DFT results

## rubidium ruthenium osmium oxide Rb2RuOs3O12 [R-3m]
r²SCAN results
sizes of spin moments (with spin-orbit coupling, Ru): 1.02 μB
sizes of spin moments (with spin-orbit coupling, Os): 0.54 μB

## Cr2SbS2 [P2_1/m]
r²SCAN results
sizes of spin moments (with spin-orbit coupling, Cr): 2.59 μB

## calcium uranium oxide Ca2U2O7 [P-1]
r2SCAN+U results
sizes of spin moments (with spin-orbit coupling, U): 0.76 μB
net spin moment (with spin-orbit coupling): 1.86 μB per formula unit

## barium copper osmium oxide Ba2CuOsO6 [I4/mmm]
r²SCAN results
sizes of spin moments (with spin-orbit coupling, Cu): 0.60 μB
sizes of spin moments (with spin-orbit coupling, Os): 0.73 μB
net spin moment (with spin-orbit coupling): 2.49 μB per formula unit

## Ra3VO5 [I4/mcm]
r2SCAN+U results
sizes of spin moments (with spin-orbit coupling, V): 0.72 μB

## francium americium telluride FrAmTe4 [P4/nbm]
r2SCAN+rVV10 results
sizes of spin moments (with spin-orbit coupling, Am): 6.14 μB

## V-Cr-Rh-Ir compound VCrRhIr [Pmmm]
r²SCAN results
sizes of spin moments (with spin-orbit coupling, Cr): 2.63 μB

## WFePt4 [P4/mmm]
r²SCAN results
sizes of spin moments (with spin-orbit coupling, Fe): 3.33 μB